First-principles data

Sc4Ru7Ge6 (space group Im-3m, cubic), As_Ge center, substitution level 1/12 by vdW-DF3-opt1 -> DOS near E_F (about ±0.4 eV) 0.737 states/eV per atom
Ta2MoAlN2 (space group P4/nmm, tetragonal) by MS1 -> DOS near E_F (about ±0.4 eV) 0.298 states/eV per atom
germanium ditelluride (GeTe2) (space group P-3m1, trigonal) by rVV10 -> DOS near E_F (about ±0.4 eV) 0.664 states/eV per atom
SrGaBi (space group Pnma), neutral Ga-on-Bi antisite, 24-atom cell by r²SCAN -> DOS near E_F (about ±0.4 eV) 0.253 states/eV per atom
Ta4Mo5 (space group I4/mmm, tetragonal), Hf_Ta center, substitution level 1/12 by GGA-PBEsol -> DOS near E_F (about ±0.4 eV) 0.692 states/eV per atom
yttrium tetraboride (YB4) (space group P4/mbm, tetragonal), Zr_Y center, substitution level 1/8 by HSE06 -> DOS near E_F (about ±0.4 eV) 0.097 states/eV per atom
MgLaAg2 (space group P6_3/mmc, hexagonal), Au_Ag center, substitution level 1/16 by mBEEF -> DOS near E_F (about ±0.4 eV) 0.696 states/eV per atom
Mn2FeB2 (space group P4/mbm, tetragonal), S_B center, 25% S substitution by GGA-PBEsol -> DOS near E_F (about ±0.4 eV) 0.869 states/eV per atom, spin polarization P close to the Fermi level 6.31 %, total spin moment per cell 8.391 μB, largest atomic spin magnetic moment 1.612 μB
PdAu7 (space group Fm-3m, cubic), Ni_Pd center, substitution level 1/4 by r²SCAN -> DOS near E_F (about ±0.4 eV) 0.328 states/eV per atom
TaSi2 (space group P3212), Li substituting for Si, 1 in 18 by r²SCAN -> DOS near E_F (about ±0.4 eV) 0.256 states/eV per atom
D03 Fe3Ga (space group Fm-3m, cubic), Pt_Fe center (next to 4 Fe and 4 Ga), substitution level 1/24 by r2SCAN+rVV10 (remark: doubtful: the average over energy may be far from the value at the Fermi level itself, and can even change the other way) -> DOS near E_F (about ±0.4 eV) 0.677 states/eV per atom
Y5LuRu4Ni2 (space group I4/mmm, tetragonal) by r²SCAN -> DOS near E_F (about ±0.4 eV) 0.499 states/eV per atom, Voigt–Reuss–Hill shear modulus 50.26 GPa, modulus of elasticity (Hill average) 130.8 GPa, formation energy referenced to the P4/mmm phases of Y3Ru2Ni and Lu3Ru2Ni 2.374 meV per atom, Voigt-Reuss-Hill Poisson ratio ν_VRH 0.301, longitudinal sound velocity v_l (polycrystalline) 4.632 km/s
TaRuCo (space group P6_3/mmc, hexagonal) by r²SCAN -> DOS near E_F (about ±0.4 eV) 0.601 states/eV per atom
TaPd2 (space group Immm, orthorhombic), W_Pd center, substitution level 1/18 by r2SCAN+rVV10 -> DOS near E_F (about ±0.4 eV) 0.630 states/eV per atom
CoNi2CuAl4 (space group P4mm, tetragonal), neutral Al_Co center, 32-site supercell by r²SCAN -> DOS near E_F (about ±0.4 eV) 0.308 states/eV per atom, spin polarization P close to the Fermi level -3.38 %, total spin moment per cell 1.971 μB, largest atomic spin magnetic moment 0.903 μB
YZr2Zn9 (space group C2/m, monoclinic), Na_Zr center, substitution level 1/6 by HSE06 -> DOS near E_F (about ±0.4 eV) 0.455 states/eV per atom
Ba2AuSb (space group P4/mmm) by GGA-PBEsol -> DOS near E_F (about ±0.4 eV) 0.395 states/eV per atom
WRu3Ge4 (space group R3), neutral Ge-on-W antisite, 32-atom cell by HSE12s -> DOS near E_F (about ±0.4 eV) 0.374 states/eV per atom
Sc3PtGa2Al3 (space group P-62m, hexagonal), neutral Sc_Al center, 27-site supercell by GGA-PBEsol (remark: doubtful: the average over energy may be far from the value at the Fermi level itself, and can even change the other way) -> DOS near E_F (about ±0.4 eV) 0.381 states/eV per atom
VNi6Si (space group P4/mmm, tetragonal), Pt_Ni center (next to 8 Ni and 4 Si), 16.7% Pt substitution by r2SCAN+rVV10 (remark: doubtful: the average over energy may be far from the value at the Fermi level itself, and can even change the other way) -> DOS near E_F (about ±0.4 eV) 0.820 states/eV per atom
TiMoSeTe3 (space group P-1), neutral Cu interstitial, 24-atom cell by LDA (remark: doubtful: the average over energy may be far from the value at the Fermi level itself, and can even change the other way) -> DOS near E_F (about ±0.4 eV) 0.564 states/eV per atom
Y4Si3 (space group I-43d) by GGA-PBEsol (remark: doubtful: the average over energy may be far from the value at the Fermi level itself, and can even change the other way) -> DOS near E_F (about ±0.4 eV) 0.444 states/eV per atom
Ag5CuSn2 (space group Fmm2) by GGA-PBEsol -> DOS near E_F (about ±0.4 eV) 0.270 states/eV per atom
cubic rhenium trioxide by GGA-PBEsol -> DOS near E_F (about ±0.4 eV) 0.232 states/eV per atom
IrAl3 (space group P63/mmc), Ga substituting for Ir, 25% Ga by LDA -> DOS near E_F (about ±0.4 eV) 0.325 states/eV per atom
Th2Pd2In (space group P4/mbm, tetragonal), neutral Th_In center, 30-site supercell by HSE12 -> DOS near E_F (about ±0.4 eV) 0.572 states/eV per atom
MnV2O4 (space group I4_1/amd, tetragonal), In_Mn center, substitution level 1/4 by WC (remark: not the ground state) -> DOS near E_F (about ±0.4 eV) 0.694 states/eV per atom, spin polarization P close to the Fermi level 81.05 %, total spin moment per cell 31.76 μB, largest atomic spin magnetic moment 4.462 μB
Ba3Cu2Fe2O5Se2 (space group Fmmm, orthorhombic), Zn_Cu center, substitution level 1/4 by r²SCAN (remark: not the ground state) -> DOS near E_F (about ±0.4 eV) 0.176 states/eV per atom, spin polarization P close to the Fermi level -77.05 %, total spin moment per cell 18.86 μB, largest atomic spin magnetic moment 3.784 μB
ordered Sn0.2Ge0.2Si0.6 (space group R-3m, rhombohedral), Bi_Sn center, substitution level 1/6 by GGA-PBEsol (remark: doubtful: it relaxed to a cell whose proportions differ from the given one's by over 8%) -> DOS near E_F (about ±0.4 eV) 0.182 states/eV per atom
WTi3O8 (space group P2/m) by HSE06 -> DOS near E_F (about ±0.4 eV) 0.334 states/eV per atom
ScZrS (space group P4/nmm, tetragonal), Mo_Sc center, substitution level 1/8 by HSE06 -> DOS near E_F (about ±0.4 eV) 0.514 states/eV per atom
Fe3RuCo2Ni2 (space group Fmm2) by HISS -> DOS near E_F (about ±0.4 eV) 0.235 states/eV per atom, spin polarization P close to the Fermi level -22.85 %, largest atomic spin magnetic moment 3.213 μB